First-principles data

The etch step HBr(g) → Br (on 1 Zn) + H (on 1 O) (HBr splitting its H-Br bond, starting over Zn and O) on bare wurtzite ZnO(10-10) (1.34 nm² cell) was studied in HSE06-D3(BJ)//r²SCAN+rVV10, where its calculated gap of the thin slab with its surface states (before the step) equals 2.51 eV, its highest occupied level of the slab (before the step, relative to vacuum) equals -6.72 eV, its lowest unoccupied level of the slab (before the step, relative to vacuum) equals -4.21 eV and its calculated gap of the thin slab with its surface states (with the products adsorbed) equals 2.55 eV.

The etch step (*O)2Si(CH3)2 + HF(g) + H2O(g) → (*O)2SiF(CH3) + CH4(g) + H2O(g) (HF replacing CH3, with H2O as the proton's relay) on amorphous SiO2 with 4.1 Si-CH3 per nm² (at the Si that starts bonded to O at 1.64, O at 1.65, C at 1.84 and C at 1.85 Å, whose 1.85 Å bond breaks, 1.45 nm² cell) was studied in HSE06-D3(BJ)//r²SCAN+rVV10 (remark: may include the release of crowding strain; one patch of a glass that a learned potential made; one site of one small amorphous model), where its calculated gap of the thin slab with its surface states (after the step, with any gaseous product gone) equals 7.46 eV, its highest occupied level of the slab (after the step, with any gaseous product gone, relative to vacuum) equals -8.58 eV and its lowest unoccupied level of the slab (after the step, with any gaseous product gone, relative to vacuum) equals -1.13 eV.

Within HSE06-D3(BJ)//r²SCAN+rVV10, the etch step *NH + HF(g) → F (on 1 Ga) + *NH-H (HF splitting its H-F bond) on GaN(10-10), with one F on each top Ga and one H on each top N (0.99 nm² cell) is found to have a calculated gap of the thin slab with its surface states (before the step) of 3.85 eV, a highest occupied level of the slab (before the step, relative to vacuum) of -8.71 eV, a lowest unoccupied level of the slab (before the step, relative to vacuum) of -4.86 eV, a calculated gap of the thin slab with its surface states (at the transition state) of 3.86 eV and a calculated gap of the thin slab with its surface states (with the products adsorbed) of 3.86 eV.

Within HSE06-D3(BJ)//r²SCAN+rVV10, the etch step (*Ge)(*Si)SiF2 + HF(g) → (*Ge)SiF3 + *SiH (HF breaking the Si-Si back bond; once the site has reacted with 1 HF) on Si0.5Ge0.5(100)-(2×1), with one H on each dimer atom (at the Si that starts bonded to F at 1.60, F at 1.61, Si at 2.35 and Ge at 2.39 Å, whose 2.35 Å bond breaks, 1.22 nm² cell) (remark: its k-points omit Γ, so the gap may be too wide; one random arrangement of the alloy) is found to have a calculated gap of the thin slab with its surface states (before the step) of 2.11 eV, a highest occupied level of the slab (before the step, relative to vacuum) of -5.45 eV, a lowest unoccupied level of the slab (before the step, relative to vacuum) of -3.34 eV, a calculated gap of the thin slab with its surface states (at the transition state) of 1.96 eV and a calculated gap of the thin slab with its surface states (with the products adsorbed) of 2.21 eV.

Within r²SCAN+rVV10, the etch step (*Ge)2(*GeBr)GeBr + HBr(g) → (*Ge)2GeBr2 + *GeHBr (HBr breaking the Ge-Ge dimer bond) on Ge(100)-2×1 with the dangling bond of every dimer atom saturated by one Br (1.28 nm² cell) (remark: its k-points omit Γ, so the gap may be too wide) is found to have a calculated gap of the thin slab with its surface states (before the step) of 1.26 eV, a calculated gap of the thin slab with its surface states (at the transition state) of 0.82 eV and a calculated gap of the thin slab with its surface states (with the products adsorbed) of 1.25 eV.

Within HSE06-D3(BJ)//r²SCAN+rVV10, the etch step (*N)3Si(NH2) + HF(g) → (*N)3SiF + NH3(g) (HF replacing NH2) on (101̄0) surface of β-Si₃N₄ terminated by NH₂ (4.5 nm⁻²) and NH (4.5 nm⁻²) (1.32 nm² cell) is found to have a calculated gap of the thin slab with its surface states (before the step) of 4.67 eV, a highest occupied level of the slab (before the step, relative to vacuum) of -5.52 eV, a lowest unoccupied level of the slab (before the step, relative to vacuum) of -0.85 eV, a calculated gap of the thin slab with its surface states (after the step, with any gaseous product gone) of 4.80 eV, a highest occupied level of the slab (after the step, with any gaseous product gone, relative to vacuum) of -5.66 eV and a lowest unoccupied level of the slab (after the step, with any gaseous product gone, relative to vacuum) of -0.86 eV.

Within HSE06-D3(BJ)//r²SCAN+rVV10, the etch step (*Si)2(*SiH)SiF + HF(g) + H2O(g) → (*Si)(*SiH)SiF2 + *SiH + H2O(g) (HF breaking the Si-Si back bond, with H2O as the proton's relay; biaxially strained by -2%) on Si(100)-2×1 with the dangling bond of every dimer atom saturated by one H (1.14 nm² cell) (remark: its k-points omit Γ, so the gap may be too wide; the saddle covers only a later part of the step) is found to have a calculated gap of the thin slab with its surface states (at the transition state) of 1.84 eV.

Within r²SCAN+rVV10, the etch step HBr(g) → Br (on 1 Cu) + H (on 1 O) (HBr splitting its H-Br bond, starting over Cu and O) on uncovered Cu₂O (111) crystal face (1.24 nm² cell) (remark: the surface is metastable, as it has a lower form) is found to have a calculated gap of the thin slab with its surface states (before the step) of 0.88 eV and a calculated gap of the thin slab with its surface states (with the products adsorbed) of 0.85 eV.

The etch step (*NH)(*O)SiF2 + HF(g) + HF(g) → (*O)SiF3···*NH2 + HF(g) (HF adding across the Si-N back bond, with a second HF as the proton's relay; once the site has reacted with 1 HF) on amorphous Si2N2O with 1.7 NH2, 3.4 OH and 3.4 NH per nm² (at the Si that starts bonded to F at 1.58, F at 1.60, O at 1.62 and N at 1.68 Å, 1.18 nm² cell) was studied in HSE06-D3(BJ)//r²SCAN+rVV10 (remark: one patch of a glass that a learned potential made; one site of one small amorphous model; the surface is metastable, as it has a lower form), where its calculated gap of the thin slab with its surface states (before the step) equals 5.13 eV, its highest occupied level of the slab (before the step, relative to vacuum) equals -6.18 eV, its lowest unoccupied level of the slab (before the step, relative to vacuum) equals -1.05 eV and its calculated gap of the thin slab with its surface states (at the transition state) equals 5.24 eV.

The etch step *AlCl + HCl(g) → *AlCl-Cl + H (on 1 Cl) (HCl splitting its H-Cl bond) on chlorinated α-Al2O3(0001), with 5.1 terminal Cl and 5.1 bridging OH per nm² (1.37 nm² cell) was studied in r²SCAN+rVV10, where its calculated gap of the thin slab with its surface states (before the step) equals 5.96 eV and its calculated gap of the thin slab with its surface states (at the transition state) equals 5.95 eV.

Within HSE06-D3(BJ)//r²SCAN+rVV10, the etch step *AlCl2 + HCl(g) → *AlCl2-Cl + H (on 1 N) (HCl splitting its H-Cl bond; once the site has reacted with 2 HCl) on uncovered AlN (101̄0) crystal face (0.93 nm² cell) (remark: the reference surface relaxed to a lower form; the saddle covers only a later part of the step; the site starts with other ligands than the equation's) is found to have a calculated gap of the thin slab with its surface states (at the transition state) of 3.47 eV.

The etch step HCl(g) → Cl (on 1 Sn) + H (on 1 O) (HCl splitting its H-Cl bond, starting over Sn and O) on clean rutile SnO₂(110) surface (1.29 nm² cell) was studied in r²SCAN+rVV10 (remark: sensitive to the slab's thickness), where its calculated gap of the thin slab with its surface states (before the step) equals 1.41 eV and its calculated gap of the thin slab with its surface states (with the products adsorbed) equals 1.44 eV.

Within HSE06-D3(BJ)//r²SCAN+rVV10, the etch step (*C)3SiH + I(g) → (*C)3Si• + HI(g) (I• taking H) on H/4H-SiC(0001) at a coverage of one H on every surface Si site (0.98 nm² cell) (remark: on the hexagonally stacked one of this polytype's two terraces) is found to have a calculated gap of the thin slab with its surface states (before the step) of 3.44 eV, a highest occupied level of the slab (before the step, relative to vacuum) of -6.51 eV, a lowest unoccupied level of the slab (before the step, relative to vacuum) of -3.07 eV, a calculated gap of the thin slab with its surface states (after the step, with any gaseous product gone) of 2.21 eV, a highest occupied level of the slab (after the step, with any gaseous product gone, relative to vacuum) of -5.64 eV and a lowest unoccupied level of the slab (after the step, with any gaseous product gone, relative to vacuum) of -3.43 eV.

Within HSE06-D3(BJ)//r²SCAN+rVV10, the reaction Sb (adatom) + P (top layer) → Sb (top layer) + P (adatom) (incorporation of an adatom) on bare (110) face of InP (1.47 nm² cell) (remark: its k-points omit Γ, so the gap may be too wide) is found to have a calculated gap of the thin slab with its surface states (with Sb as an adatom) of 1.28 eV, a highest occupied level of the slab (with Sb as an adatom, relative to vacuum) of -5.49 eV and a lowest unoccupied level of the slab (with Sb as an adatom, relative to vacuum) of -4.22 eV.

Within r²SCAN+rVV10, the etch step *OH + *OH → *O + H2O(g) (H2O forming from OH and a neighbouring OH; once the site has reacted with 2 HF) on uncovered MgO (100) crystal face (1.41 nm² cell) (remark: the saddle covers only a later part of the step) is found to have a calculated gap of the thin slab with its surface states (at the transition state) of 4.03 eV.

The etch step HCl(g) → Cl (on 2 Zr) + H (on 1 O) (HCl splitting its H-Cl bond, starting over Zr and O) on bare monoclinic ZrO2(001) (1.07 nm² cell) was studied in HSE06-D3(BJ)//r²SCAN+rVV10 (remark: the surface is metastable, as it has a lower form), where its calculated gap of the thin slab with its surface states (before the step) equals 5.05 eV, its highest occupied level of the slab (before the step, relative to vacuum) equals -8.05 eV, its lowest unoccupied level of the slab (before the step, relative to vacuum) equals -3.00 eV and its calculated gap of the thin slab with its surface states (with the products adsorbed) equals 4.75 eV.

A neutral O atom on C's site in H-covered 4H-SiC(0001) (0.98 nm² cell) was studied in r²SCAN+rVV10 (remark: includes a rearrangement of the surface; its k-points omit Γ, so the gap may be too wide), where its calculated gap of the thin slab with its surface states (with O in the second atomic layer) equals 1.37 eV and its calculated gap of the thin slab with its surface states (with O in the fourth atomic layer) equals 1.60 eV.

Within HSE06-D3(BJ)//r²SCAN+rVV10, the reaction AsH3(g) → AsH2* + H* (dissociative adsorption; AsH2 goes to the In atom and H to the P atom) at two top atoms that surface each other across a trough (bare In and bare P) on bare (110) face of InP (1.47 nm² cell) (remark: its k-points omit Γ, so the gap may be too wide) is found to have a calculated gap of the thin slab with its surface states (before the step) of 2.37 eV, a highest occupied level of the slab (before the step, relative to vacuum) of -5.83 eV, a lowest unoccupied level of the slab (before the step, relative to vacuum) of -3.46 eV, a calculated gap of the thin slab with its surface states (at the transition state) of 2.32 eV and a calculated gap of the thin slab with its surface states (with the products adsorbed) of 2.28 eV.